Calculated properties

tetragonal AlB4N5 (space group #82)
functional: TPSS
cell volume per atom: 6.8 A^3/atom

C4H9Sb7 (space group P21/m)
functional: LDA
remark: doubtful: the cells may differ in a second way, such as a distortion that only some of them made, so their differences needn't come from the stated change
average DOS within approximately ±0.4 eV of the Fermi level: 0.146 states/eV per atom

ZrTiVN3 (space group P3m1), +0.8% biaxial strain in the (0001) plane
functional: LDA
average DOS within approximately ±0.2 eV of the Fermi level: 0.537 states/eV per atom

trigonal Ti3CoPt2Si3 (space group #156), +2% biaxial strain in the (0001) plane
functional: PBEsol
average DOS within approximately ±0.2 eV of the Fermi level: 0.619 states/eV per atom
energy difference ΔE with respect to the unstrained lattice: 7.603 meV/atom
mean in-plane normal stress in the tension-positive convention: 3.884 GPa

monoclinic Ag2MgGeSe3Te (space group #8)
functional: SG4
formation energy: -0.32 eV per atom

orthorhombic Mg2CdS2Te (space group #36), +4.5% biaxial strain in the (001) plane
functional: PET-OMAD-S+D3(BJ) (machine-learned potential)
cell volume per atom: 26.2 A^3/atom

Tl2CrF6 (space group P-3m1)
functional: r2SCAN
remark: without LO-TO splitting
top zone-centre optical mode: 571 cm^-1

PtSeTe, two-dimensional structure
functional: LDA
calculated band-gap energy: 0.00 eV

rhombohedral FrCrF6 (space group #166), spins ferromagnetic
functional: vdW-DF2
remark: doubtful: the average over energy may be far from the value at the Fermi level itself, and can even change the other way
average DOS within approximately ±0.4 eV of the Fermi level: 0.521 states/eV per atom

tetragonal CrPd5Te (space group #123), at 16 GPa
functional: HSE06
calculated band-gap energy: 0.00 eV

Li3NbO8 (space group I-42m)
functional: r2SCAN
B_0: 56 GPa

cubic perovskite KTaO3, -1% biaxial strain in the (110) plane
functional: LMBJ
electron effective mass m*: 0.53 m₀
observed: unstrained KTaO3 (perovskite, Pm-3m): electron mass = 0.8 m_e (density-of-states, Seebeck coefficient)